Calculated properties

According to dielectric-dependent r2SCAN hybrid on r2SCAN geometries, V_Ga at the Ga core of the 30° Shockley partial dislocation in GaAs [F-43m] (Burgers vector 1/6⟨112⟩, line along ⟨110⟩, glide plane (111), core structure: glide set, with its core atoms paired along the line, one defect per 16.0 Å of line) (remark: the same calculation in r2SCAN missed its lab check in Si; includes the potential of a charged line, which depends on the cell) has an E<sub>b</sub> to the dislocation (E<sub>b</sub> > 0 attractive), E<sub>F</sub> at midgap, q<sub>core</sub> = -1, q<sub>bulk</sub> = -2 of 1.69 eV. At the r2SCAN on PBEsol geometries level, Os on W's site at the 1/2⟨111⟩ screw dislocation in W [Im-3m] (Burgers vector 1/2⟨111⟩, line along ⟨111⟩, one defect per 8.2 Å of line) (remark: this method missed its lab check) shows a binding energy to the dislocation (positive = attractive) of 0.63 eV. At the dielectric-dependent r2SCAN hybrid on r2SCAN geometries level, As on Si's site at the Lomer edge dislocation in Si [Fd-3m] (Burgers vector 1/2⟨110⟩, line along ⟨110⟩, glide plane (001), core structure: 5/7 ring, one defect per 15.4 Å of line) (remark: the same calculation in r2SCAN missed its lab check; the crystal between the cell's cores is strongly sheared) shows a defect–dislocation interaction energy at defect charge q = +1, with attraction counted as positive of 0.33 eV. According to HSE06 on r2SCAN geometries, substitutional P on the Si site at the C core of the basal 90° Shockley partial dislocation in SiC [P6<sub>3</sub>mc] (4H polytype, Burgers vector 1/3⟨1-100⟩, line along ⟨11-20⟩, glide plane (0001), core structure: glide set, with the double-period reconstruction, one defect per 12.3 Å of line) (remark: the same calculation in r2SCAN missed its lab check in Si) has a defect–dislocation interaction energy at defect charge q = +1, with attraction counted as positive of 0.36 eV. According to RPBE on PBEsol geometries, S solute substituting for Mo at the edge dislocation with Burgers vector 1/2⟨111⟩ in Mo [Im-3m] (dislocation with b = 1/2⟨111⟩ lying along ⟨112⟩ in the (110) slip plane, defect–image distance 7.7 Å along the line) (remark: the same calculation in r2SCAN missed its lab check in other metals) has a binding energy to the dislocation (positive = attractive) of 1.83 eV.